Simulation summary

Task: estimate the r2SCAN result for NaO (P6̄m2).
Answer: unit-cell parameter a 3.648 angstrom, c-axis lattice parameter 4.334 angstrom, density ρ 2.593 g/cm^3, mean nearest-neighbour distance 1.966 angstrom and average distance between Na and its 6 nearest neighbours 2.384 angstrom
Experiment gives NaO (hexagonal, P-62m) a density of 2.6 g/cm³.

Q: What does r2SCAN give for PdPt₅Ag₂ (Immm) (-0.8% strain applied along the [001] axis)?
A: The unit-cell parameter a is 5.550 angstrom, the unit cell dimension b is 5.571 angstrom, the c-axis lattice parameter is 8.047 angstrom, the density ρ is 17.32 g/cm^3, the mean nearest-neighbour distance is 2.775 angstrom and the shortest Ag–neighbor distance in the first coordination shell is 2.775 angstrom.

Task: estimate the r2SCAN result for Cs2CaMgI2Br4 (I4/mmm).
Answer: unit-cell parameter a 7.853 angstrom, c-axis lattice parameter 12.07 angstrom, density ρ 4.031 g/cm^3 and mean nearest-neighbour distance 3.000 angstrom

Task: estimate the HSE06 result for K₂Na₂TiTe₄ (C222).
Answer: unit-cell parameter a 7.031 angstrom, unit cell dimension b 14.72 angstrom, c-axis lattice parameter 7.299 angstrom, density ρ 3.000 g/cm^3, mean nearest-neighbour distance 2.936 angstrom and shortest Na–neighbor distance in the first coordination shell 3.027 angstrom